Simulation summary

At the SCAN+rVV10 level, the (100) face of Al1 Ba1 F1 Si1 (#129) (12.6 Å film) shows an ionization potential (IP) of 3.29 eV.

At the r²SCAN+D3(BJ) level, As substituting for Se in La2OSeF2 (R-3m) (1 in 6) shows a total spin magnetic moment of the cell of 1 μ_B and a maximum atom-resolved spin moment of 0.617 μ_B.

According to HSE06, Ni3 V1 (#194) has an incompressibility of 238 GPa.

At the r²SCAN level, VIrAl2 (Fm-3m) shows a magnetic moment per atom of 0.71 μB per atom.

At the HSE06 level, a Sn dopant on a Zr site (SnZr) in C4 Hf4 N1 Zr1 (#160) (1 in 4) shows an average DOS within approximately ±0.4 eV of the Fermi level of 0.117 states/eV per atom.

At the r²SCAN level, As substituting for Se in NaSe (P63/mmc) (1 in 16) shows a total spin magnetic moment of the cell of 1 μ_B and a maximum atom-resolved spin moment of 0.319 μ_B.

At the GGA-PBEsol level, Cr1 Fr1 Se2 (#160) shows a directional harmonic mean hole mass ⟨1/mh*⟩⁻¹ of 1.366 m_e, a Hill-averaged shear modulus GH of 27.48 GPa, a polycrystalline Young's modulus (Hill) of 69.30 GPa, a C11 of 84.40 GPa, a C12 of 29.81 GPa and a C13 of 27.57 GPa.

At the PET-OMat-S (machine-learned potential) level, Ag5 Pd2 (#12) shows an average volume per atom of 17.0 A^3/atom.

At the r²SCAN level, Fe1 In12 Os3 (#38) shows a directional harmonic mean hole mass ⟨1/mh*⟩⁻¹ of 0.747 m_e, a median of the optical transition energies of 2.830 eV and an OsIn₃–FeIn₃ mixing energy (P42/mnm endmembers as reference) of 2.688 meV per atom.

According to r²SCAN, a (10-11) film of Co2PdNi2 (about 9 Å thick (on the ordered crystal's own axes), with Cu for the outermost Pd) has a WF of 4.53 eV.

According to GGA-PBEsol, a C dopant on a B site (CB) in tetragonal Cr₂B (1 in 8) has an average DOS within approximately ±0.4 eV of the Fermi level of 0.829 states/eV per atom.

At the HISS level, Al1 Ta6 Ti8 (#148) shows a calculated bandgap energy of 0.00 eV.